First-principles data

r²SCAN gives TbMn6Sn4Ge2 (P6/mmm) a volume per atom of 17.9 A^3/atom. r²SCAN predicts that Pr2GeAs (Cmcm, orthorhombic) has a principal EFG component V_zz at As of -2.57 10²¹ V/m², an As quadrupolar asymmetry parameter η_Q of 0.16, a ⁷⁵As nuclear quadrupole resonance (NQR) frequency of 9.70 MHz and a nuclear quadrupole coupling constant (NQCC) of ⁷⁵As of 19.3 MHz. r²SCAN predicts that the (012) surface of NaMg4Ga (Pmma) has a work function of 3.50 eV. r²SCAN+rVV10 predicts that ZnIn2S4 (P3m1, trigonal) has a magnetic moment of 0.00 μB/atom. HSE06, of the electrons alone, at long wavelengths predicts that Ba2PbTeO6 (C2/m, monoclinic) has an optical anisotropy Δn of 0.035 and a refractive index of 2.084. HSE06 gives ordered ZnSe0.5S0.5 (P3m1, trigonal) (temperature: 300) a κ_L along the highest-κ_L direction (BTE, HSE06, 300 K) of 16.95 W/(m K), a Tr(κ_L)/3 of the isotope-pure crystal at 300 K from the phonon Boltzmann equation with HSE06 of 17.65 W/(m K), a relative contribution of four-phonon processes to the scattering of heat-carrying modes at 300 K, from the Boltzmann transport equation with HSE06 of 13.3 %, a HSE06 BTE mean free path Λ_50 at 50% thermal conductivity accumulation at 300 K of 235.7 nm, an aa component of the lattice thermal conductivity tensor at 300 K (phonon Boltzmann equation, DFT-HSE06) of 16.95 W/(m K) and a BTE-calculated LTC along the b axis at 300 K using HSE06 of 16.95 W/(m K). r²SCAN+rVV10 predicts that SnS2 (Pa-3, cubic) has a bulk modulus K of 88 GPa. When SnS2 (berndtite, P-3m1) is measured, the bulk modulus is 29 GPa (single crystal, linear P-V fit to 5 GPa, static compression). r²SCAN+rVV10 predicts that Ba3ZnGa (Cmcm, orthorhombic) has a largest principal plasma frequency of 3.26 eV. r²SCAN+rVV10 gives the (10-12) surface of HfSe (P-6m2, hexagonal) a surface energy σ of 1.69 J/m^2. Boltzmann equation in r²SCAN+U predicts that Ni4Ta2O9 (P-3c1, trigonal) (remark: without scattering by spins) has a lattice thermal conductivity anisotropy κ_max/κ_min at 300 K (r2SCAN+U, BTE) of 1.01, a lattice thermal conductivity along the least conductive direction at 300 K (BTE, r2SCAN+U) of 8.11 W/(m K) and an isotropically averaged lattice contribution to the thermal conductivity at 300 K (DFT+U, r2SCAN functional) of 8.20 W/(m K). r²SCAN gives La2MgIn8 (P4/mmm, tetragonal) a volume per atom of 26.9 A^3/atom. r²SCAN gives the (10-1) surface of CuV2Te4 (Pm, monoclinic) a surface energy σ of 0.35 J/m^2. G0W0 with spin-orbit coupling gives AgMg2GaSe4 (I-42m) a computed band-gap energy of 2.89 eV. r²SCAN gives ErOsGa3 (Pm-3m, cubic) an energy width of the hyperbolic regime of 0.00 eV, a chroma in the L*a*b* color space of 2, a CIELAB L* of 76, a CIELAB a* of -1, a color coordinate b* of -2 and a minimum plasma energy over polarizations of 3.62 eV. r²SCAN, with HSE06's ε∞ predicts that NiMnSc2O6 (P2_1/c, monoclinic) has a total (electronic + ionic) dielectric constant of 20.8. isotropic Eliashberg theory in r²SCAN predicts that SrCu4P3 (P4/mmm) has a T_c from the isotropic Eliashberg equations using r2SCAN with any SOC correction applied of 0.0 K. r²SCAN predicts that Y2TiNi3 (R-3m) has a volumetric mass density of 6.68 g/cm^3, a formation energy ΔE_cp relative to the most competing phases of 105 meV per atom, a cohesive energy of 4.76 eV/atom and a total density of states (TDOS) at E_F of 0.82 per eV per atom. HSE06+D3 predicts that La2SeS2 (P-3m1, trigonal) has an enthalpy of formation of -2.44 eV/atom. r²SCAN+rVV10 predicts that the (11-1) surface of Ta3Ni7 (P-1, triclinic) (non-spin-polarized) has a surface energy σ of 3.19 J/m^2. r²SCAN predicts that Ag2CdIn (Pmm2, orthorhombic) has an energy width of the hyperbolic regime of 0.00 eV, a chroma in the L*a*b* color space of 2, a CIELAB L* of 90, a CIELAB a* of 1, a color coordinate b* of 2 and a minimum plasma energy over polarizations of 7.73 eV. r²SCAN, from the elastic constants gives La2Be2O5 (C2/c, monoclinic) a polycrystalline longitudinal sound velocity of 6.58 km s⁻¹, a transverse elastic wave velocity v_t of the polycrystalline material of 3.68 km s⁻¹ and a Debye temperature (T_D) derived from the elastic tensor of 537 K. Boltzmann equation in r²SCAN predicts that Zn2HfO4 (C2/m, monoclinic) has a r2SCAN BTE coherent share of κ_lat at 300 K of 2.03 %, a max-to-min anisotropy ratio of the phonon thermal conductivity at 300 K from r²SCAN BTE calculations of 2.10, a κ_lat along the lowest-conductivity axis (T = 300 K, BTE, r²SCAN) of 8.01 W/(m K), an average frequency-normalised phonon linewidth at 300 K (Boltzmann transport, r2SCAN) of 2.21 % and an average lattice thermal conductivity at 300 K (r2SCAN) of 12.36 W/(m K). r²SCAN+U gives Ba2Sr6MnTi7O24 (Cmm2, orthorhombic) a site magnetic moment (max.) of 2.60 μ_B, a net magnetization of 0.00 T and a FM stabilisation energy against the most favourable competing order of -4 meV per magnetic atom. r²SCAN predicts that the (110) surface of Pd4Au3 (Immm, orthorhombic) has a surface energy σ of 1.30 J/m^2.